According to r²SCAN+rVV10, AgBr6PuRb in P-31c, trigonal has a hole effective mass in the ab plane of 7.3 m_0.

According to r²SCAN+U, AgCrF6 in P-1, triclinic has an opposite-spin valence band edge below the VBM of 0.40 eV and a width of the fully spin-polarized energy window above the CBM of 1.80 eV.

According to r²SCAN+U, Mo3NaO8 in C2/m, monoclinic has an electron effective mass of 2.10 m_0.

According to r²SCAN+rVV10 shifted to the HSE06 gap, Li3Se8Sm3Zr in R-3m, rhombohedral has an index of refraction at 589 nm for light polarized perpendicular to the c-axis of 3.04 and a refractive index along the c axis at 589 nm of 2.74.

At the r²SCAN level, Fe2Ge2Ni in Pmma, orthorhombic shows a volume of 13 Å^3/atom.

According to r²SCAN, AuFeMn2N in P4/mmm, tetragonal has a net spin moment of 2.0 Bohr magnetons per atom.

According to r²SCAN, CFe2Ge2Sc2 in C2/m, monoclinic has an average net Bader charge per Sc atom of 1.63 e, an average net Bader charge per Fe atom of 0.23 e, an average net Bader charge per Ge atom of -1.01 e and an average net Bader charge per C atom of -1.70 e.

At the r²SCAN level, EuOsSi in P4/nmm, tetragonal shows a size of the spin moment per europium atom with spin-orbit interaction included of 6.77 μB and a net spin moment with SOC of 7.07 μB per formula unit.

At the r²SCAN+rVV10 level, As4CeSr2Th in P2/m, monoclinic shows a C11 of 118 GPa, a C12 of 33.3 GPa, a C13 of 42.8 GPa, a C22 of 119 GPa, a C23 of 42.6 GPa and a C33 of 97.6 GPa.

According to r²SCAN, BaSn3Sr in Cmcm, orthorhombic has a C11 of 53.9 GPa, a C12 of 17.0 GPa, a C13 of 20.6 GPa, a C22 of 58.4 GPa, a C23 of 27.0 GPa and a C33 of 68.9 GPa.

According to r²SCAN+U, Mg2O6TaW in R3, rhombohedral has a pressure coefficient of the band gap dE_g/dP of -10.1 meV/GPa, a computed V(dE_g/dV) of 1.88 eV, a computed rate of change of the minimum vertical gap with the natural logarithm of volume of 1.70 eV, a log-log slope of magnetic moment versus volume of 0.15 and a bulk modulus of elasticity of 186 GPa.

According to r²SCAN, AuGaInZr in Pmmm, orthorhombic has a CIE L* of 79, a CIELAB a* of -2, a CIELAB yellow-blue coordinate b* of 0.00 and a chroma (C*_ab) of 2.